Crystal & Symmetry & System & Theory & Remark & Result & measured \\
\hline
calcium pyrotantalate & Fd-3m, No. 227 & -4.5% uniaxial deformation along [111], cell otherwise fixed & DFT-PBEsol & doubtful & static dielectric constant 71.6 & unstrained Ca2Ta2O7 (monoclinic weberite polytype): static permittivity = 22.6 (ceramic, microwave frequency, corrected for porosity) \\
NaAuHPS4 & P1, No. 1 & - & r2SCAN+SOC & - & hole mass (harmonic mean over directions) 2.037 m_e & - \\